Calculated properties

At the r²SCAN+D3(BJ)-ATM+SOC level, Sc₂ZrAl₅ [I4/mmm] shows a mean density of states in a window of roughly ±0.2 eV centred on EF of 0.489 states/eV per atom.
At the GGA-PBEsol level, the (110) surface of ScHf4Zn5 [P4/mmm] (4.6 Å film) shows a mean density of states in a window of roughly ±0.2 eV centred on EF of 1.187 states/eV per atom.
At the GGA-PBEsol level, the (110) surface of Co₃CuAl₂ [P4mm] (7.9 Å thick film) shows a mean density of states in a window of roughly ±0.2 eV centred on EF of 1.032 states/eV per atom, a spin polarization ratio near the Fermi energy of -48.35 % and a maximum local spin moment of 1.395 μB.
According to HSE12s, the (010) surface of PdTeSe [P2₁/m] (7.8 Å thick film) has a mean density of states in a window of roughly ±0.2 eV centred on EF of 0.449 states/eV per atom.
According to HSE03, Cu₃Si [Pm3̄m] has a mean density of states in a window of roughly ±0.2 eV centred on EF of 0.226 states/eV per atom and a Fermi velocity averaged over the Fermi surface of 12.36 10⁵ m/s.
At the r²SCAN level, a film with its surfaces parallel to the (100) planes of MgHf₂Ni₂ (~7 Å thick, indexed on the ordered crystal's axes, outermost Hf replaced by Ti) shows a mean density of states in a window of roughly ±0.2 eV centred on EF of 0.740 states/eV per atom, a spin polarization ratio near the Fermi energy of 35.23 % and a maximum local spin moment of 0.635 μB.
At the optPBE-vdW level, a film with its surfaces parallel to the (100) planes of IrZn₈ (~8 Å slab cut parallel to the {110} planes of the cubic parent structure) shows a mean density of states in a window of roughly ±0.2 eV centred on EF of 0.322 states/eV per atom.
At the WC level, the (100) surface of Mg2IrSi2 [P4/mbm] (15.5 Å film) shows a mean density of states in a window of roughly ±0.2 eV centred on EF of 0.385 states/eV per atom.
At the GGA-PBEsol level, MgPd₃Cu₂ [P3̄m1] shows a mean density of states in a window of roughly ±0.2 eV centred on EF of 0.216 states/eV per atom, a shear modulus (VRH average) of 55.31 GPa, a VRH-averaged elastic modulus E of 148.3 GPa, an elastic stiffness constant C11 of 264.9 GPa, an elastic stiffness constant C12 of 113.9 GPa and an elastic stiffness constant C13 of 90.90 GPa.
According to r²SCAN+SOC, the (110) surface of TiTa₂Nb₂ [C2/m] (8.7 Å thick film) has a mean density of states in a window of roughly ±0.2 eV centred on EF of 1.363 states/eV per atom.
According to optB88-vdW, the (101) surface of Sc₃Mo₄ [I4/mmm] (9.4 Å thick film) has a mean density of states in a window of roughly ±0.2 eV centred on EF of 1.333 states/eV per atom.
According to PBEsol+SOC, the (101̄0) surface of Zr₂Fe₃Si [P6₃/mmc] (4.3 Å thick film) has a mean density of states in a window of roughly ±0.2 eV centred on EF of 1.281 states/eV per atom, a maximum local spin moment of 2.315 μB and a maximum absolute local orbital moment of 0.063 μB.
According to r²SCAN, the (010) surface of MgAu₃Zn₄ [C2/m] (7.3 Å thick film) (remark: doubtful) has a mean density of states in a window of roughly ±0.2 eV centred on EF of 0.307 states/eV per atom.
According to GGA-PBEsol, the (100) surface of V₂Co₂Au [P4/mbm] (6.8 Å thick film) (remark: doubtful: the cells may be in different spin or electronic states, so their differences needn't come from the stated change) has a mean density of states in a window of roughly ±0.2 eV centred on EF of 1.182 states/eV per atom.
At the DFT-LDA level, the (110) surface of AuAgIn [I4mm] (10.1 Å thick film) shows a mean density of states in a window of roughly ±0.2 eV centred on EF of 0.303 states/eV per atom.
At the r²SCAN-L level, the (001) surface of Ca₅Pd₂ [C2/c] (11.3 Å thick film) shows a mean density of states in a window of roughly ±0.2 eV centred on EF of 0.626 states/eV per atom.
At the GGA-PBEsol level, the (112̄0) surface of TiAuAl [P6₃/mmc] (4.4 Å thick film) shows a mean density of states in a window of roughly ±0.2 eV centred on EF of 1.248 states/eV per atom.
According to r²SCAN, the (010) surface of In₃Se₂S₂ [C2/m] (3.9 Å thick film) has a mean density of states in a window of roughly ±0.2 eV centred on EF of 0.658 states/eV per atom.
According to HISS, the (110) surface of NbNi₂Al [P4/mmm] (5.9 Å thick film) (remark: doubtful) has a mean density of states in a window of roughly ±0.2 eV centred on EF of 0.462 states/eV per atom.
According to r²SCAN+SOC, LaTi₂Ga₄ [I4/mmm] has a mean density of states in a window of roughly ±0.2 eV centred on EF of 0.767 states/eV per atom.
According to sX-LDA, the (112̄0) surface of BaZn₂Al [R3m] (8.7 Å thick film) (remark: doubtful) has a mean density of states in a window of roughly ±0.2 eV centred on EF of 0.437 states/eV per atom.
At the HSE level, the (101) surface of Fe₈Sn [I4/mmm] (12.9 Å thick film) shows a mean density of states in a window of roughly ±0.2 eV centred on EF of 0.334 states/eV per atom, a spin polarization ratio near the Fermi energy of -41.09 % and a maximum local spin moment of 3.217 μB.
At the r²SCAN+SOC level, the (110) surface of Hf₃SiN [Cmcm] (9.6 Å thick film) shows a mean density of states in a window of roughly ±0.2 eV centred on EF of 0.596 states/eV per atom.
According to optB88-vdW, the (100) surface of Hf₂Nb₃C₂N₃ [C2/m] (4.6 Å thick film) has a mean density of states in a window of roughly ±0.2 eV centred on EF of 0.806 states/eV per atom.
At the HSE level, the (100) surface of Sc₂Ru₃In [Cmmm] (8.8 Å thick film) shows a mean density of states in a window of roughly ±0.2 eV centred on EF of 0.507 states/eV per atom.
At the HISS level, the (112̄0) surface of SrLa₂P [R3m] (6.1 Å thick film) shows a mean density of states in a window of roughly ±0.2 eV centred on EF of 1.062 states/eV per atom.
At the r²SCAN level, SrMg₂Zn₂In₂ [R3̄m] shows a mean density of states in a window of roughly ±0.2 eV centred on EF of 0.266 states/eV per atom.
According to r²SCAN, the (110) surface of TiVO₄ [Pmma] (6.6 Å thick film) has a mean density of states in a window of roughly ±0.2 eV centred on EF of 0.112 states/eV per atom, a spin polarization ratio near the Fermi energy of 99.52 % and a maximum local spin moment of 1.418 μB.
According to GGA-PBEsol, Ta3TiC4 [R-3m] has a mean density of states in a window of roughly ±0.2 eV centred on EF of 0.298 states/eV per atom.
According to vdW-DF3-opt1, YPdGa2 [Cmcm] has a mean density of states in a window of roughly ±0.2 eV centred on EF of 0.426 states/eV per atom.
At the BEEF-vdW level, a two-dimensional (2D) nanosheet of TaMo₃S₄Se₄ [Pm] (layer count 1) shows a mean density of states in a window of roughly ±0.2 eV centred on EF of 0.324 states/eV per atom.
According to SG4, the (0001) surface of Nb₂W₄Mo₃ [P3̄m1] (8.2 Å thick film) has a mean density of states in a window of roughly ±0.2 eV centred on EF of 0.872 states/eV per atom.